When BiScBa₂O₆ in R3̄ (under biaxial strain of +2% in the (0001) plane, other dimensions fixed) is calculated with M05-2X, the calculated minimum direct band gap is 6.528 eV.
We ran DD-r²SCANH on KZrF5 in Immm (-1.5% biaxial strain in the (001) plane, other dimensions held) and found that its calculated minimum direct band gap is 12.78 eV.